Calculated properties

HSE06 gives ScUCl$_6$ (space group C2/m, monoclinic) a computed minimum direct energy gap of 2.00 eV. r2SCAN predicts that LaCoGe$_3$ (space group Cmmm, orthorhombic) has a mean Bader charge on lanthanum atoms of 1.48 e, a mean Bader charge on cobalt atoms of -0.39 e and a mean Bader charge on germanium atoms of -0.36 e.